Simulation summary

DFT (PBEsol) run on MoZnInF6 (P312) finished: bulk modulus = 36 GPa
rVV10 run on Ge4S3Se (Pm, monoclinic) finished: bulk modulus = 30 GPa
DFT (PBEsol) run on BeBi4Ge2Zn (I-4, tetragonal) finished: bulk modulus = 46 GPa
DFT (r2SCAN) run on MnFe (P4/mmm) finished: bulk modulus = 314 GPa
DFT (r2SCAN) run on Al2GaIn3Sb6 (Pmm2, orthorhombic) finished: bulk modulus = 49 GPa
DFT (PBEsol) run on CuTlSSe (I212121) finished: bulk modulus = 61 GPa
PET-OMAD-S (machine-learned potential) run on Cu3NbRu3Ta (P4mm, tetragonal) finished: bulk modulus = 204 GPa
PET-OMat-S (machine-learned potential) run on HfZn3Zr2 (P4/mmm, tetragonal) finished: bulk modulus = 108 GPa
DFT (PBEsol) run on Al2As2BP (P3m1, trigonal) finished: bulk modulus = 86 GPa
MACE-MPA-0 (machine-learned potential) run on CaMg2Se3Te3Y3 (Cm, monoclinic) finished: bulk modulus = 53 GPa
GFN1-xTB (tight binding) run on As4Ga6PSb (Pmm2, orthorhombic) finished: bulk modulus = 58 GPa
DFT (PBEsol) run on IrTa2W2 (I4/mmm, tetragonal) finished: bulk modulus = 286 GPa